DFT results

r²SCAN gives Ag₅F₆ in C2/m, #12 a Fermi-level DOS projected onto Ag 4d orbitals (per eV per Ag atom) of 0.44 and a Fermi-level DOS projected onto F 2p orbitals (per eV per F atom) of 0.19.